Calculated properties

InAl4PSb4 (I-4) by PBEsol => formation energy per atom -0.18 eV atom⁻¹
rhombohedral BiO<sub>6</sub>Sr<sub>3</sub> (R-3) by HSE06 => formation energy per atom -1.88 eV atom⁻¹
hexagonal Bi<sub>2</sub>MgZr<sub>6</sub> (P-62m) by HSE06 (remark: doubtful: it includes the strain energy of another functional's geometry) => formation energy per atom -0.25 eV atom⁻¹
Zr2Ti3RuN6 (C2/m) by SCAN (remark: doubtful: it includes the strain energy of another functional's geometry) => formation energy per atom -1.53 eV atom⁻¹